{"formula": "NSe₂Ti₆", "sg": "C2/m", "xc": "r2SCAN", "nearest neighbours (Ti–N) [Å]": 2.10, "nearest neighbours (Ti–Se) [Å]": 2.55}
{"formula": "Am₆O₁₂U", "sg": "R-3", "xc": "r2SCAN", "nearest neighbours (U–O) [Å]": 2.16, "nearest neighbours (Am–O) [Å]": 2.26}
{"formula": "Zr3FePd12", "sg": "P4/mmm", "xc": "r2SCAN", "nearest neighbours (Fe–Pd) [Å]": 2.75, "nearest neighbours (Pd–Pd) [Å]": 2.75, "nearest neighbours (Zr–Pd) [Å]": 2.77}
{"formula": "C₁₂H₂₀Cl₈N₂Ni₃O₂", "sg": "P-1", "xc": "r2SCAN+rVV10", "nearest neighbours (H–O) [Å]": 0.97, "nearest neighbours (N–H) [Å]": 1.03, "nearest neighbours (H–C) [Å]": 1.08, "nearest neighbours (C–C) [Å]": 1.38, "nearest neighbours (Ni–O) [Å]": 2.05, "nearest neighbours (H–Cl) [Å]": 2.18}
{"formula": "NbFeAl", "sg": "Imma", "xc": "r2SCAN", "nearest neighbours (Fe–Fe) [Å]": 2.45, "nearest neighbours (Fe–Al) [Å]": 2.49, "nearest neighbours (Nb–Al) [Å]": 2.90}
{"formula": "Co3NiAs4", "sg": "Pm", "xc": "r2SCAN", "nearest neighbours (Co–As) [Å]": 2.30, "nearest neighbours (Ni–As) [Å]": 2.35}
{"formula": "C₁₄H₁₂CdN₈S₂", "sg": "C2/c", "xc": "r2SCAN+rVV10", "nearest neighbours (C–H) [Å]": 1.08, "nearest neighbours (C–N) [Å]": 1.17, "nearest neighbours (C–C) [Å]": 1.39, "nearest neighbours (C–S) [Å]": 1.63, "nearest neighbours (Cd–N) [Å]": 2.29}
{"formula": "ErRbSnTe₃", "sg": "P2₁/m", "xc": "r2SCAN+rVV10", "nearest neighbours (Sn–Te) [Å]": 2.83, "nearest neighbours (Er–Te) [Å]": 3.01, "nearest neighbours (Rb–Te) [Å]": 3.61}
{"formula": "Al₃O₇SrTb", "sg": "Cmm2", "xc": "r2SCAN", "nearest neighbours (Al–O) [Å]": 1.72, "nearest neighbours (Tb–O) [Å]": 2.26, "nearest neighbours (Sr–O) [Å]": 2.52}
{"formula": "CaRhSr", "sg": "Cmce", "xc": "r2SCAN", "nearest neighbours (Rh–Rh) [Å]": 2.64, "nearest neighbours (Ca–Rh) [Å]": 2.90, "nearest neighbours (Sr–Rh) [Å]": 3.01}
{"formula": "In₅Te₈Zn", "sg": "C2", "xc": "r2SCAN+rVV10", "nearest neighbours (Zn–Te) [Å]": 2.66, "nearest neighbours (In–Te) [Å]": 2.81}
{"formula": "Ni₃Zn₂Zr", "sg": "P-3m1", "xc": "r2SCAN", "nearest neighbours (Ni–Zn) [Å]": 2.39, "nearest neighbours (Zr–Ni) [Å]": 2.60}